LAK on r²SCAN geometries gives an O atom (bonded to 3 In; 2.86 Å from the defect) at interstitial H (charge +1; as a hydroxyl; nearest metals Ga at 2.4 Å, In at 2.7 Å, In at 2.8 Å, Ga at 2.9 Å and Zn at 3.0 Å) in a-In–Ga–Zn–O with cation ratio In:Ga:Zn = 2:1:1 (remark: such values missed their lab check; a learned potential made the glass) a ¹⁷O quadrupolar coupling constant C_Q of 4.43 MHz.

harmonic transition-state theory on optB88-vdW//rev-vdW-DF2 predicts that the reaction cyclo[C(C(C)(CH2))CCC(CH2)CHCH]* → cyclo[C(CH2)CCCCHCH]* + CH2CC* on Ru(10-15) (remark: the same calculation in rev-vdW-DF2 missed its lab check on barriers) has a 200 °C forward rate constant, log10(k/s⁻¹) of -1.4, a 300 °C forward rate constant, log10(k/s⁻¹) of 1.2, a 400 °C forward rate constant, log10(k/s⁻¹) of 3.0 and a log10(k_rev/s⁻¹) at 300 °C, per site at unit coverages of 4.7.

RPBE//rev-vdW-DF2 predicts that CH3NH* → CH3* + NH* on Hf/N-terminated HfN(100) (remark: the program warned about an electronic state) has an intrinsic activation energy of the surface step, from the adsorbed reactant of 2.12 eV.

ωB97M-V/SMD//B3LYP-D4 predicts that the aqueous cleavage of the Ga-O bond of Ga(OH)2(H2O)-OGa(OH)2(H2O) (a cluster model of Ga2O3) by oxalic acid (3 additional explicit waters, etchant concentration 1 mol/L, via initial coordination of the entering group to the metal) (remark: this method missed its lab check; the change with temperature is unreliable; the metal has fewer neighbors than in many solids, so may react far more easily than its film; the metal may hold too few waters; ωB97M-V's barriers on metals are below measured ones; forms with a further bridge, which can be much lower, were left out) has an effective activation Gibbs energy at 80 °C (maximum rise above the lowest preceding minimum, reactants included) of 61.4 kJ/mol and a log10 of the Eyring rate constant per bond (s⁻¹) at 80 °C and 1 M etchant of 3.8.